Calculations on a free-standing (101) slab of tetragonal (P42/nmc) Hf0.5Zr0.5O2 with 6 cation layers (indexed on a 3.6 × 3.6 × 5.2 Å cell, Hf and Zr in alternate planes, with 2 H2O taken up on each face, doped with 1 Ge for Hf per 45 Å² cell, dopants in the outermost cation layer at the face with the higher vacuum level before doping) with r2SCAN+rVV10 (remark: not checked against measurements; sensitive to the arrangement of H) yield an average change in bond vectors upon doping, cation layer 1 counted from the side whose vacuum level is higher before doping of 0.23 Å, an average change in bond vectors upon doping, cation layer 2 counted from the side whose vacuum level is higher before doping of 0.12 Å, an average change in bond vectors upon doping, cation layer 3 counted from the side whose vacuum level is higher before doping of 0.04 Å, an average change in bond vectors upon doping, cation layer 4 counted from the side whose vacuum level is higher before doping of 0.01 Å, an average change in bond vectors upon doping, cation layer 5 counted from the side whose vacuum level is higher before doping of 0.01 Å and an average change in bond vectors upon doping, cation layer 6 counted from the side whose vacuum level is higher before doping of 0.01 Å. With LDA on r2SCAN+rVV10 geometries, we obtain for a freestanding Hf0.5Zr0.5O2 membrane with (011) faces and 8 cation layers, derived from the polar oIII polymorph (Pca2_1) (polar axis c, Hf and Zr in alternate planes, with 3 × (O replaced by 2 F) on each face per 37 Å² cell) (remark: not checked against measurements; includes the effect of the field from its faces' net charge) a relative energy (references: monoclinic P21/c bulk, free HF and free H2O, 0 K) of -205.4 meV per cation. With HSE06 on r2SCAN geometries, we obtain for an O atom (bonded to 1 Ga and 3 Zn; 2.79 Å from the defect) at an O vacancy (charge +2; the missing O was bonded to 2 Ga and 1 Zn; nearest metals Zn at 2.3 Å, Ga at 2.9 Å, Ga at 2.9 Å, Zn at 3.0 Å and Zn at 3.2 Å) in amorphous gallium-zinc oxide (1:5 Ga:Zn) (remark: such values missed their lab check; a learned potential made the glass; includes a lasting rearrangement of the glass) a ¹⁷O NMR quadrupolar coupling parameter C_Q of 2.57 MHz. Calculations on interstitial O near the interface of SiO2 on the polar faces of GaN (0.1 Å into the GaN from interface 1, the Ga face, (0001), of GaN against SiO2, bonded to 2 Si at charge 0, bonded to 2 Ga at charge -2) with HISS (remark: one site in one model; shallow levels aren't counted; the defect moves or rebonds away from this site) yield a preferred charge state in the p-type limit (Fermi level at the GaN VBM) of 0.00 e and a favored charge state under n-type-limit conditions, EF = EC of GaN of -2 e. With hybrid DFT (HSE06), we obtain for Al on In's site next to Mo on In's site in bixbyite In2O3 [Ia-3] (in its lowest form at each charge) (remark: an unsure charge correction; its two charges lie on unlike sites or axes; not checked against measurements) a ∂(ε(+3/+2) − E_VBM)/∂P of -17 meV/GPa and a pressure coefficient of EC − ε(+3/+2) of 54 meV/GPa. Calculations on Mo substituting for Al at the Σ3 (111)[1-10] symmetric tilt grain boundary in CsCl-type NiAl (1.76 solute atoms per nm²) with RPBE (remark: not checked against measurements) yield a segregation energy relative to the equivalent site in bulk NiAl (negative if bound), most stable site of -0.64 eV. Calculations on a C atom (in C9H21O3Ti; bonded to 3 H and C; one of 6 alike) of the adsorbed product of the step O-H* + Ti(OiPr)4 → O-Ti(OiPr)3* + iPrOH on amorphous Ta2O5 with 4.7 OH per nm² (coverage 0.79 per nm²) with r2SCAN on r2SCAN+rVV10 geometries (remark: one small patch, and a learned potential made the glass; the surface is metastable, as it has a lower form; the product may have lower forms) yield an atoms-in-molecules (AIM) charge on C in the ground state of -0.02 e, a Bader charge of C with the core hole (hole charge included) of -1.12 e, an increase in the adsorbate's Bader electron population with the core hole (an overestimate of the charge transfer) of 0.10 and a peak-to-peak variation of the initial-state carbon 1s shift among like atoms of 0.31 eV. With r2SCAN+rVV10//rev-vdW-DF2, we obtain for the decomposition of adsorbed MoOCl4 to adsorbed MoCl4 and adsorbed O on silicon-terminated tetragonal MoSi2(112) with 16.9 extra silicon atoms preadsorbed per square nanometer (1.24 nm² cell) (remark: the same calculation in rev-vdW-DF2 missed its lab check on clean surfaces' barriers; the layer has a lower arrangement that the search missed; the surface itself rearranges; counts from the reactant's rearranged layer; only an estimate, as no saddle converged; the clean surface's value is doubtful) a difference in gas-referenced transition-state energy between the covered and clean surfaces (covered − clean) of -0.11 eV. With RPBE + harmonic transition-state theory on rescaled rev-vdW-DF2 geometries and vibrations, we obtain for inward diffusion of N at the Si-terminated NbSi2(10-12) surface (the most weakly bound atom of an adsorbed layer of 4.9 N atoms/nm² (5 per cell), with the others left on the surface, from its most stable site on the surface to that up to 2.15 Å deep) (remark: not checked against measurements) a rate constant at 200 °C expressed as log₁₀(k/s⁻¹) of 1.8, a rate constant at 300 °C expressed as log₁₀(k/s⁻¹) of 3.8 and a rate constant at 400 °C expressed as log₁₀(k/s⁻¹) of 5.2. With HSE06//r2SCAN+rVV10, we obtain for the reaction 1/2 H2(g) → H(surface) on GaAs(110) slab, initially bare, with H surface coverage of 1.5 atoms per square nanometre (1.35 nm² cell) (remark: r2SCAN+rVV10 missed its lab check on metals) a coverage-averaged reaction energy, 0 → this coverage of -0.06 eV. Calculations on layered hexagonal (held flat) AlN with Hf on 6.25% of the cation sites and compensating vacancies on 2.08% of the cation sites (clamped to the wurtzite phase's (0001) plane at -2% biaxial strain, one quasi-random Al44Hf3N48 cell) with DFT-PBEsol (remark: not checked against measurements) yield a ΔE relative to the wurtzite film of 461.2 meV per formula unit. Calculations on a defect pair of lithium replacing gallium and phosphorus replacing nitrogen in gallium nitride (charge -1, spin 1/2, about C3v symmetry, nucleus: Ga with 4 N at 1.94 to 1.95 Å, 4.72 Å from the atom with the most spin, mean of 6 alike) with hybrid DFT (HSE06) yield an e²qQ/h for ⁶⁹Ga of 1.93 MHz, an asymmetry of the EFG tensor of 0.74, an integrated spin magnetization in the atom's Voronoi volume of 0.001 electrons and a d-projected spin magnetization within the atom's PAW sphere of 0.001 electrons.